* In_5 cluster on uncovered β-Mo₂N(001), most stable isomer not lying flat on the surface: DFT-PBEsol shortest In-In distance within the cluster 2.83 Å, shortest distance to a surface N atom 2.45 Å, net Bader charge on the cluster 0.05 e, net Hirshfeld spin moment on the cluster 0.0 μB, adhesion energy against the free cluster frozen in this shape (positive if bound) 9.29 eV
* In_2/β-Si₃N₄(101̄0), NH₂ density 4.5 nm⁻², NH density 4.5 nm⁻², most stable flat-lying geometry: r²SCAN+rVV10 shortest In-In distance within the cluster 2.95 Å, shortest distance to a surface N atom 2.57 Å, net Bader charge on the cluster 0.04 e, net Hirshfeld spin moment on the cluster 1.6 μB, adhesion energy against the free cluster frozen in this shape (positive if bound) 1.17 eV